r2SCAN+rVV10 predicts that the reaction Si-CH3 + H2 → Si-H + CH4 of one molecule with one Si-CH3 bond in Si22C22O33H66 supercell representing low-k OSG (SiCOH) with one terminal methyl per Si (product of attack on Si bonded to 2 O and 2 C, at one 1.86 Å bond chosen for a low-energy TS, the leaving C linked to 3 H and 1 Si with angles of 110°, 111° and 112° to that bond) (remark: the glass is a bond-switching model) has a distance between the attacked Si and the attacking H of the molecule of 1.49 Å.
r2SCAN+rVV10 gives the reaction Si-H + H2 → Si-H + H2 of one molecule with one Si-H bond in hydrogenated amorphous silicon carbide (SiC:H) with 42% H (modelled as Si40C44H60) (at one 1.5 Å bond picked as typical, with the attacked Si bonded to 1 H and 3 C, and the leaving H to 1 Si, in the product) (remark: the glass is a bond-switching model) a distance between the attacked Si and the attacking H of the molecule of 1.50 Å.
r2SCAN+rVV10 gives the reaction Si-CH3 + H2 → Si-H + CH4 of one molecule with one Si-CH3 bond in hydrogenated amorphous silicon carbonitride (a-SiCN:H, 39 at.% H, Si36N22C28H54 cell) (product state for one representative 1.87 Å Si–C bond, attacked Si initially coordinated by 2 N and 2 C, leaving C by 3 H and 1 Si at 107°, 111° and 115° to that bond) (remark: the glass is a bond-switching model) a distance between the attacked Si and the attacking H of the molecule of 1.48 Å.
r2SCAN+rVV10 gives the reaction Si-F + H2 → Si-H + HF of one molecule with one Si-F bond in fluorosilicate glass (SiOF) with 7% F (modelled as Si36F8O68) (at one 1.58 Å bond picked for a low product, with the attacked Si bonded to 1 F and 3 O, and the leaving F to 1 Si, in the product) (remark: the glass is a bond-switching model) a distance between the attacked Si and the attacking H of the molecule of 1.45 Å.